Computed values

| Formula | Space group | Theory | Remark | Excess enthalpy over a mechanical mixture of C2/m SrN and C2/m SrP [meV atom⁻¹] |
|---|---|---|---|---|
| Sr4P3N | Cm | PET-OMAD-S (machine-learned potential) | doubtful: the cell and its end members may not have kept one structure | 7.843 |
| N3PSr4 | Cm | HSE | doubtful: the cell and its end members may not have kept one structure | 15.91 |
| Sr2PN | Cm | GGA-PBEsol | doubtful: the cell and its end members may not have kept one structure | 99.55 |